InMoO₃ in P2₁/c, monoclinic / DFT-r2SCAN / mass density 6.11 g cm⁻³ / ΔE vs. competing phases 86 meV/atom / cohesive energy (E_coh) 5.11 eV/atom / total density of states (TDOS) at E_F 0.13 per eV per atom
FePdSnGeS₄ in Pca2₁, orthorhombic / r2SCAN+rVV10 / mass density 5.64 g cm⁻³ / ΔE vs. competing phases 66 meV/atom / cohesive energy (E_coh) 4.12 eV/atom
AgAsSe₃ in Pna2₁, orthorhombic / r2SCAN+rVV10 / mass density 5.14 g cm⁻³ / ΔE vs. competing phases 36 meV/atom / cohesive energy (E_coh) 2.95 eV/atom
SrLa2MnO6 in Pmmn / r2SCAN+U / mass density 6.34 g cm⁻³
ThFe4Ni8 in I4/mmm / DFT-r2SCAN / mass density 9.49 g cm⁻³ / ΔE vs. competing phases 33 meV/atom / cohesive energy (E_coh) 4.94 eV/atom / total density of states (TDOS) at E_F 0.71 per eV per atom
Li₂AgF₆ in C2/m, monoclinic / DFT-r2SCAN / mass density 4.10 g cm⁻³ / ΔE vs. competing phases 17 meV/atom / cohesive energy (E_coh) 3.22 eV/atom
Ba₂NiSbO₆ in R-3m, rhombohedral / DFT-r2SCAN / mass density 6.52 g cm⁻³ / ΔE vs. competing phases 0 meV/atom / cohesive energy (E_coh) 5.01 eV/atom
VOSe in P2₁/c, monoclinic / r2SCAN+rVV10 / mass density 4.98 g cm⁻³ / ΔE vs. competing phases 80 meV/atom / cohesive energy (E_coh) 5.21 eV/atom